Calculated properties

Sc5C2 [C2/m], compare: mixture by BEEF-vdW -> E_f (BEEF-vdW) -0.387 eV atom⁻¹, standard deviation σ_BEEF of the formation energy E_f 0.131 eV atom⁻¹, spread in the energy relative to the mixture of competing phases 10 meV atom⁻¹, share of ensemble functionals that energetically favor it over the mixture of competing phases 18 %